First-principles data

We ran hybrid DFT (HSE06) on a selenium atom occupying an oxygen lattice site in monoclinic HfO2 (on the O site with 3 Hf neighbours at a mean 2.08 Å, net spin 0 μB at charge +4 and 1 μB at charge +3, in a metastable form at charge +4) (remark: it has rearranged away from the named sites; one charge is never the lowest (negative U); such energies were too low in their lab check) and found that its vertical emission energy for radiative capture of an electron by the defect in charge state +4 is 2.05 eV.